First-principles data

When Pb2Ge2TeSe3 (#8) is calculated with PBEsol0 (remark: doubtful: it includes the strain energy of another functional's geometry), the alloy formation enthalpy from the R3m parent compounds Ge4TeSe3 and Pb4TeSe3 is -27.32 meV/atom.